Computed values

Task: estimate the r²SCAN+rVV10 result for monoclinic GaGe₃Cl₇ [C2/m].
Answer: hole effective mass along a direction 14° from [101] 0.76 m0, hole mass along the b-axis 0.79 m0 and hole effective mass along a direction 2° from [101̄] 4.1 m0

Q: What does r2SCAN give for orthorhombic Ag₂BiO₃ [Pnn2]?
A: The Ag 4d orbital occupancy per atom is 9.8, the occupied Ag 4d band center relative to the valence band maximum is -2.86 eV, the Bi 6s orbital occupancy per atom is 1.4, the occupied Bi 6s band center relative to the valence band maximum is -9.13 eV, the Bi 6p orbital occupancy per atom is 1.2 and the occupied Bi 6p band center relative to the valence band maximum is -4.77 eV.

Task: estimate the r²SCAN+rVV10 result for rhombohedral Ca₂NiRh [R3m].
Answer: reflectance dip wavelength 670 nm and reflectance R(λ_dip) 42 %

Task: estimate the r2SCAN result for orthorhombic Ag₃Au₂Ge [Imma].
Answer: Ag 4d orbital occupancy per atom 9.8, E_F-referenced center of mass of the occupied Ag 4d partial DOS -4.79 eV, Au 5d orbital occupancy per atom 9.7, E_F-referenced center of mass of the occupied Au 5d partial DOS -4.74 eV, Ge 4s orbital occupancy per atom 1.7 and E_F-referenced center of mass of the occupied Ge 4s partial DOS -8.79 eV

Task: estimate the r²SCAN+U result for monoclinic Cu₂CoSeO₆ [C2/c].
Answer: largest sphere-integrated spin magnetisation 2.55 μB

Task: estimate the r²SCAN+U+rVV10 result for W2NI8 [P-1].
Answer: W spin moment magnitude (with SOC) 0.62 μB, N spin moment magnitude (with SOC) 0.39 μB and total spin magnetic moment with spin-orbit coupling 1.35 μB per formula unit

Task: estimate the r2SCAN result for monoclinic Sr₂PtTiO₆ [P2₁/c].
Answer: magnitude of e²qQ/h at the Ti site 1.33 MHz and frequency of the uppermost Ti NQR line 0.279 MHz

Task: estimate the r2SCAN result for tetragonal V₅Cr₄Ni [P4/mmm].
Answer: worst-axis ρ_0λ 15.9 ×10⁻¹⁶ Ω m² and transport spin polarization -31 %

Task: estimate the r2SCAN result for rhombohedral Au₂GeTe [R3̄m].
Answer: bandwidth of hyperbolic dispersion 0.00 eV and average interband ε₂ between 800 and 2500 nm 49

Task: estimate the r2SCAN result for tetragonal WPt₂ [I4/mmm].
Answer: ε_2^inter(0.5 eV) 98, ε_2^inter(0.75 eV) 65, ε_2^inter(1 eV) 54, ε_2^inter(1.25 eV) 44, ε_2^inter(1.5 eV) 37 and ε_2^inter(2 eV) 24

Q: What does r²SCAN+U give for VMoO2 [Pc]?
A: The dE_g/dP is -13.8 meV/GPa, the calculated volume deformation potential of the band gap a_V is 1.98 eV, the calculated hydrostatic deformation potential of the lowest direct gap (dE/d ln V) is 2.42 eV, the d ln μ/d ln V of the magnetic moment μ is 0.61 and the B is 144 GPa.

Q: What does r2SCAN give for monoclinic Er₅(BO₃)₂F₉ [C2/c]?
A: The volume per atom is 11 Å3/atom.

Q: What does r²SCAN+rVV10 give for tetragonal Ba₂CaPd₃Sb₄ [P4̄m2]?
A: The average interband ε₂ between 800 and 2500 nm is 22.

Task: estimate the HSE06 result for orthorhombic Li₂NH [Pnma].
Answer: calculated smallest direct gap 3.75 eV and calculated SOC-corrected band gap 3.75 eV

Task: estimate the r²SCAN+rVV10 result for rhombohedral Fr₂RbEuCl₆ [R3̄m].
Answer: calculated energy gap 0.5 eV

Q: What does r2SCAN give for Ag2In8Sn [P-1]?
A: The elastic modulus c24 is 2.6 GPa, the elastic modulus c25 is 0.3 GPa, the elastic modulus c26 is -2.7 GPa, the elastic modulus c34 is 0.4 GPa, the elastic modulus c35 is 0.2 GPa and the elastic modulus c36 is -0.5 GPa.